Calculated properties

At the r²SCAN+rVV10 level, perovskite SrTiO3 with 2 La for Sr and 2 Al for Ti in 8 formula units (one quasi-random cell, stress-free, space group Amm2) (remark: not checked against measurements) shows an average length of the bonds to aluminum of 1.926 Å, a smallest nearest-neighbor distance around Al of 1.919 Å, an effective coordination number of Al of 6, a largest Al displacement magnitude u_max from ideal positions of 0.01 Å and a largest O displacement magnitude u_max from ideal positions of 0.35 Å.
At the LDA level, polar orthorhombic (Pca21) ZrO2 with N on 3.12% of the anion sites and H on 3.12% of the anion sites (stress-free, Zr32O60N2H2 cell, single domain, axis 1 the long one and 3 along the polarization as counted from fluorite) (remark: not checked against measurements) shows a piezoelectric stress coefficient e33 of -1.38 C/m2, a piezoelectric stress coefficient e31 of -1.00 C/m2, a piezoelectric stress coefficient e32 of -1.56 C/m2, a piezoelectric stress coefficient e15 of -0.14 C/m2 and a piezoelectric stress coefficient e24 of 0.71 C/m2.
According to HSE06 on r²SCAN+rVV10 geometries, Sc-doped zinc-blende AlN (33.3% of cations replaced) (stress-free, one quasi-random Al32Sc16N48 cell) (remark: this method missed its lab check) has a calculated band-gap energy (counting any defect levels) of 4.07 eV.
According to HSE, diffusion of In-site Be via In vacancies in cubic In2O3 (path: the lowest for long-range travel, charge -4) (remark: the pair may not be bound; a rival form or path lies close; not checked against measurements) has a lowest eigenvalue of the saddle-point elastic dipole tensor relative to the orientation-averaged ground state (positive for lattice expansion) of -3.6 eV, an intermediate principal value of the saddle-point elastic dipole tensor relative to the orientation-averaged ground state (positive = expansive) of -0.4 eV and a max. principal value of the migration dipole tensor, transition state minus orientational average of the ground state (> 0 for expansion) of 9.5 eV.
According to r²SCAN-D4//ωB97X-D3(BJ), the gas-phase dissociative ionization e⁻ + TaCl2(OH) → TaCl2 + OH⁺ + 2 e⁻ (remark: not checked against measurements; a ground state's spin is unsure) has a thermodynamic threshold energy at 0 K of 18.38 eV.
At the RPBE//r²SCAN+rVV10 level, the reaction AlI* + F* + HI(g) → AlI2* + HF(g) at the added Al atom (originally bonded to 5 F) on AlF3/α-AlF3(01-12) with one AlF3 unit added (1.92 nm² cell) (remark: not checked against measurements; a state may be metastable) shows a reaction energy of the ligand uptake step of 0.75 eV.
At the r²SCAN on HSE06 geometries level, the complex formed by a C vacancy and a H interstitial defect in C (space group Fd-3m, cubic) (charge -1, spin 1, about C3v symmetry, nucleus: C with 4 C at 1.54 to 1.55 Å, 2.44 Å from the atom with the most spin, mean of 6 alike) (remark: in a test radical the isotropic part was over 25% off the all-electron value) shows a ¹³C isotropic hyperfine parameter a_iso of 15.8 MHz and a dipolar ¹³C hyperfine coupling constant T (A∥ = a_iso + 2T) of 2.09 MHz.
According to HSE06 ΔSCF, an O atom (bonded to 1 Ga at 1.86 Å, 1 Zn at 1.98 Å and 1 In at 2.12 Å; 1.1 Å into the amorphous In3GaZn2O8 from the interface) in a stack of amorphous Al2O3 film on amorphous In3GaZn2O8 (remark: atoms' shifts narrowly missed their lab check; one small model of the interface) has a ΔBE(O 1s) vs. the amorphous In3GaZn2O8 interior mean of 0.10 eV.